Computed values

Task: estimate the r2SCAN+rVV10 result for Fm-3m CaF2(110) on P41212 MgAs4(100).
Answer: W<sub>sep</sub> 0.563 J m-2, shortest nearest-neighbor distance across the interface 1.94 Å and potential step due to the interface dipole -1.22 eV

Task: estimate the r2SCAN+rVV10 result for two-layer AcTe<sub>2</sub>Se (remark: this method failed a lab check: work of separation).
Answer: work of separation W<sub>sep</sub> 0.353 J m-2

Task: estimate the r2SCAN+rVV10 result for orthorhombic Sc<sub>2</sub>Te<sub>3</sub>(001)/tetragonal AlInAs<sub>2</sub>(100) [zincblende (110)].
Answer: W<sub>sep</sub> 1.08 J m-2, shortest nearest-neighbor distance across the interface 2.67 Å and potential step due to the interface dipole -0.265 eV

Q: What does r2SCAN+rVV10 give for baddeleyite-type ZrO<sub>2</sub>(001) covered by TiAl(101) (remark: this method failed a lab check: a work of adhesion's change between two substrates)?
A: The W<sub>sep</sub> is 2.05 J m-2, the adhesion energy W<sub>ad</sub> (capped at twice the metal's surface energy) is 2.05 J m-2 and the Young's contact angle is 89.9 degrees.

Task: estimate the r2SCAN+rVV10 result for rhombohedral Bi<sub>3</sub>Se<sub>4</sub>(0001)/trigonal SnS<sub>2</sub>(0001) (remark: this method failed a lab check: work of separation).
Answer: W<sub>sep</sub> 0.233 J m-2

Q: What does r2SCAN+rVV10 give for hexagonal CdSe(10-10)/rhombohedral Bi<sub>2</sub>Te<sub>2</sub>S(0001)?
A: The W<sub>sep</sub> is 0.314 J m-2, the shortest nearest-neighbor distance across the interface is 3.17 Å and the potential step due to the interface dipole is 0.598 eV.

Task: estimate the r2SCAN+rVV10 result for orthorhombic BaZnOS(010)/hexagonal ZnS(10-10) [4H polytype].
Answer: W<sub>sep</sub> 0.621 J m-2, shortest nearest-neighbor distance across the interface 2.37 Å and potential step due to the interface dipole -0.950 eV

Q: What does r2SCAN+rVV10 give for hexagonal BN(0001)/SiC(110) [F-43m]?
A: The W<sub>sep</sub> is 0.371 J m-2, the shortest nearest-neighbor distance across the interface is 3.17 Å and the potential step due to the interface dipole is -0.563 eV.

Task: estimate the r2SCAN+rVV10 result for Cm ScAl3N4(010) [wurtzite (11-20)] on P63mc AlN(11-20).
Answer: W<sub>sep</sub> 4.95 J m-2, shortest nearest-neighbor distance across the interface 1.84 Å and potential step due to the interface dipole -0.846 eV

Task: estimate the r2SCAN+rVV10 result for MAX-phase Zr<sub>2</sub>InN(0001)/cubic BN(111)A, lattice match 3 (remark: this method failed a lab check: work of separation).
Answer: W<sub>sep</sub> 4.96 J m-2

Task: estimate the r2SCAN+rVV10 result for fcc Pt(111)/hexagonal LaZn<sub>5</sub>(0001).
Answer: W<sub>sep</sub> 4.33 J m-2, shortest nearest-neighbor distance across the interface 2.55 Å and contact potential V<sub>c</sub> 1.17 eV

Task: estimate the r2SCAN+rVV10 result for monoclinic V<sub>2</sub>O<sub>5</sub>(001)/rhombohedral Bi<sub>2</sub>Te<sub>2</sub>S(0001).
Answer: W<sub>sep</sub> 0.263 J m-2, shortest nearest-neighbor distance across the interface 3.01 Å and potential step due to the interface dipole 1.94 eV

Q: What does r2SCAN+rVV10 give for Fm-3m MnSe(100) on Fm-3m MnS(100)?
A: The W<sub>sep</sub> is 1.01 J m-2, the shortest nearest-neighbor distance across the interface is 2.63 Å and the potential step due to the interface dipole is 0.303 eV.

Task: estimate the r2SCAN+rVV10 result for cubic BaO(100)/anti-Ruddlesden-Popper Ca<sub>4</sub>P<sub>2</sub>O(001).
Answer: W<sub>sep</sub> 0.867 J m-2, shortest nearest-neighbor distance across the interface 2.30 Å and potential step due to the interface dipole -1.84 eV

Q: What does r2SCAN+rVV10 give for hexagonal Zr<sub>3</sub>Al<sub>3</sub>C<sub>5</sub>(0001)/cubic BAs(110), lattice match 3 (remark: this method failed a lab check: work of separation)?
A: The W<sub>sep</sub> is 2.09 J m-2.

Task: estimate the r2SCAN+rVV10 result for tetragonal Ta<sub>4</sub>N<sub>5</sub>(001)/cubic NaF(100), lattice match 2 (remark: this method failed a lab check: work of separation).
Answer: W<sub>sep</sub> 1.35 J m-2

Q: What does r2SCAN+rVV10 give for Fm-3m Li2Se(110) on F-43m CdS(110)?
A: The W<sub>sep</sub> is 1.12 J m-2, the shortest nearest-neighbor distance across the interface is 2.43 Å and the potential step due to the interface dipole is -0.768 eV.

Task: estimate the r2SCAN+rVV10 result for Fm-3m SrS(100) on P42/ncm AuI(001).
Answer: W<sub>sep</sub> 0.272 J m-2, shortest nearest-neighbor distance across the interface 3.84 Å and potential step due to the interface dipole -0.110 eV

Q: What does r2SCAN+rVV10 give for cubic SrS(100)/hexagonal BN(0001)?
A: The W<sub>sep</sub> is 0.332 J m-2, the shortest nearest-neighbor distance across the interface is 3.41 Å and the potential step due to the interface dipole is 0.255 eV.

Q: What does r2SCAN+rVV10 give for hexagonal AlN(11-20)/HfO<sub>2</sub>(011) [Pbca], lattice match 2?
A: The W<sub>sep</sub> is 2.15 J m-2, the shortest nearest-neighbor distance across the interface is 1.80 Å and the potential step due to the interface dipole is 0.470 eV.

Task: estimate the r2SCAN+rVV10 result for cubic RbCl(100)/NaCl-type LuN(100).
Answer: W<sub>sep</sub> 0.371 J m-2, shortest nearest-neighbor distance across the interface 3.01 Å and potential step due to the interface dipole -1.30 eV

Q: What does r2SCAN+rVV10 give for V-terminated V<sub>2</sub>AlC(0001) covered by Pb(111)?
A: The W<sub>sep</sub> is 2.74 J m-2, the adhesion energy W<sub>ad</sub> (capped at twice the metal's surface energy) is 0.931 J m-2, the Young's contact angle is 0 degrees and the interfacial distance is 2.35 Å.

Q: What does r2SCAN+rVV10 give for P63/mmc MoS2(0001) on Fm-3m ZrO2(111)?
A: The W<sub>sep</sub> is 0.355 J m-2, the shortest nearest-neighbor distance across the interface is 3.11 Å and the potential step due to the interface dipole is -0.0209 eV.

Task: estimate the r2SCAN+rVV10 result for hexagonal TaS<sub>2</sub>(0001)/fluorite-type NiSi<sub>2</sub>(111).
Answer: W<sub>sep</sub> 0.875 J m-2, shortest nearest-neighbor distance across the interface 2.39 Å and contact potential V<sub>c</sub> 1.45 eV